Simulation summary

We ran WC on a neutral Si vacancy (site 1 of 6) in Si6C5Ge (Pm) (24-atom cell) (remark: doubtful: the average over energy may be far from the value at the Fermi level itself, and can even change the other way) and found that its D(E) averaged from about 0.4 eV below to about 0.4 eV above E_F is 0.075 states/eV per atom.

When zirconium tungsten oxide (ZrWO4) (I41/amd, No. 141) is calculated with r2SCAN+SOC, the D(E) averaged from about 0.4 eV below to about 0.4 eV above E_F is 0.641 states/eV per atom.